Calculated properties

| crystal | symmetry | theory | remark | result |
|---|---|---|---|---|
| CuCo3(PO4)4 | Pm | r²SCAN+U | - | ⟨q_Bader⟩(Cu) 1.40 e; ⟨q_Bader⟩(Co) 1.79 e; ⟨q_Bader⟩(P) 3.87 e; ⟨q_Bader⟩(O) -1.39 e |
| Pd15Sn4Te | P4/mmm | r2SCAN | - | density of states at the Fermi level with spin-orbit coupling 0.27 per eV per atom |
| SrAu3Si2 | C2/m | r2SCAN | - | bulk resistivity times mean free path along the axis where the product is largest 33.1 ×10⁻¹⁶ Ω m² |
| Sr4AuZn | P4/mmm | r2SCAN | metallic, and in good metals electrons carry most of the heat | B/G 1.87; longitudinal acoustic velocity 2.87 km/s; transverse acoustic velocity 1.60 km/s; Debye-averaged speed of sound 1.79 km/s; θ_D 160 K; minimum lattice thermal conductivity 0.31 W m-1 K-1 |
| Ba2Hg(BO3)2 | C2/m | r2SCAN | - | average electron effective mass 0.58 m_0 |
| Ba2Pd3PtAs4 | P-4m2 | r2SCAN | - | bulk resistivity times mean free path along the axis where the product is largest 144 ×10⁻¹⁶ Ω m² |
| Zr4Ta3 | P6/mmm | r2SCAN | - | L* (CIELAB colour) 81; a* value 3; b* (CIELAB color) 1; CIELAB chroma C* 3 |
| Ca2Fe2Si5O14(OH) | P-1 | r²SCAN+U | - | net magnetization 0.00 Bohr magnetons per atom |
| C11H22N2S4 | P21 | r²SCAN+rVV10 | - | E_form -0.11 eV/atom |
| ZrV2Mn3 | P4/mmm | r2SCAN | - | Drude plasma frequency 4.18 eV; r.m.s. Fermi speed 4.26 ×10⁵ m/s; λ × ρ_0 13.0 ×10⁻¹⁶ Ω m²; min. plasma freq. 2.30 eV; largest intraband plasma frequency 4.85 eV; resistivity–mean free path product along the best axis 9.92 ×10⁻¹⁶ Ω m² |
| SrNi2V2O8 | I41cd | r²SCAN+U | - | average electron effective mass 7.20 m_0 |
| HgSiSe3 | P-1 | HSE06 | - | theoretical smallest direct band-gap energy E_g,dir 2.32 eV; theoretical band gap including spin-orbit coupling 2.26 eV; theoretical minimum vertical band gap in the presence of SOC 2.31 eV |
| HfTiRh2Bi2 | Pm | r2SCAN | - | energy separation ΔE to the next valence band 0.00 eV |
| Ac3Bi2Te | Immm | r²SCAN+rVV10 | - | bulk resistivity times mean free path along the axis where the product is largest 39.1 ×10⁻¹⁶ Ω m² |
| SrPbCl4 | I41/amd | r²SCAN+rVV10 | - | energy above the convex hull 20 meV atom⁻¹; crystal binding energy relative to isolated atoms 3.89 eV/atom; volumetric mass density 4.31 g/cm³; ΔH_f (incl. SOC) -2.122 eV/atom |
| GdRhCl6 | C2 | r²SCAN+rVV10 | - | average electron effective mass 2.70 m_0 |